{"formula": "C at the Σ5 (310)[001] symmetric tilt grain boundary in bcc W", "case": "interstitial, 3.15 solute atoms per nm²", "xc": "PBEsol + spin-orbit coupling + Landauer transport", "remark": "the same calculation in r2SCAN missed its lab check on pure metals' clean boundaries; the solute changed the boundary's structure; may not be converged", "specific resistance added to the clean boundary's [fΩ m²]": 0.34, "specific resistance [fΩ m²]": 1.58, "mean electron reflection probability [%]": 56.1, "Landauer conductance per area [×10¹⁵ S/m²]": 0.3541}
{"formula": "nitrogen at the symmetric [1-10] tilt boundary Σ3 (112) of fcc iridium", "case": "interstitial solute, N/A = 2.76 nm⁻²", "xc": "r²SCAN + Landauer transport", "remark": "this method missed its lab check on pure metals' clean boundaries; the solute changed the boundary's structure; may not be converged", "specific resistance added to the clean boundary's [fΩ m²]": -0.039, "specific resistance [fΩ m²]": 0.536, "mean electron reflection probability [%]": 51.7, "Landauer conductance per area [×10¹⁵ S/m²]": 0.9651}
{"formula": "Mn at the (221)[1-10] Σ9 STGB of bcc Mo", "case": "taking the place of molybdenum atoms, 3.36 solute atoms per square nanometre", "xc": "r²SCAN + Landauer transport", "remark": "this method missed its lab check on pure metals' clean boundaries; the functionals differ widely on the added resistance; what a magnetic solute adds depends strongly on the functional; the functionals differ on the solute's moment; may not be converged", "specific resistance added to the clean boundary's [fΩ m²]": -0.041, "specific resistance [fΩ m²]": 0.853, "mean electron reflection probability [%]": 50.5, "Landauer conductance per area [×10¹⁵ S/m²]": 0.5924}
{"formula": "molybdenum at the symmetric [1-10] tilt boundary Σ3 (112) of fcc copper", "case": "taking the place of copper atoms, 6.39 solute atoms per square nanometre", "xc": "PBEsol + Landauer transport", "remark": "the same calculation in r2SCAN missed its lab check on pure metals' clean boundaries; may not be converged", "specific resistance added to the clean boundary's [fΩ m²]": 0.849, "specific resistance [fΩ m²]": 0.953, "mean electron reflection probability [%]": 51.8, "Landauer conductance per area [×10¹⁵ S/m²]": 0.5439}
{"formula": "Mg-decorated Σ11 (113)[1-10] STGB of FCC Rh", "case": "taking the place of rhodium atoms, 2.78 solute atoms per square nanometre", "xc": "LAK + Landauer transport", "remark": "the same calculation in r2SCAN missed its lab check on pure metals' clean boundaries; may not be converged", "specific resistance added to the clean boundary's [fΩ m²]": 0.19, "specific resistance [fΩ m²]": 0.376, "mean electron reflection probability [%]": 47.3, "Landauer conductance per area [×10¹⁵ S/m²]": 1.258}
{"formula": "(211) twin boundary in θ-CuAl₂ with Zn at the Cu site", "case": "solute coverage 2.71 atoms/nm²", "xc": "LAK + Landauer transport", "remark": "the same calculation in r2SCAN missed its lab check on pure metals' clean boundaries; may include another fault beside the boundary; may not be converged", "specific resistance added to the clean boundary's [fΩ m²]": 0.018, "specific resistance [fΩ m²]": 0.966, "mean electron reflection probability [%]": 47.4, "Landauer conductance per area [×10¹⁵ S/m²]": 0.4905}
{"formula": "Σ5 (210)[001] symmetric tilt GB in CsCl-type NiAl with Co on Al sites", "case": "solute coverage 5.45 atoms/nm²", "xc": "LDA + Landauer transport", "remark": "the same calculation in r2SCAN missed its lab check on pure metals' clean boundaries; what a magnetic solute adds depends strongly on the functional; may not be converged", "specific resistance added to the clean boundary's [fΩ m²]": 0.421, "specific resistance [fΩ m²]": 1.19, "mean electron reflection probability [%]": 55.0, "Landauer conductance per area [×10¹⁵ S/m²]": 0.4605}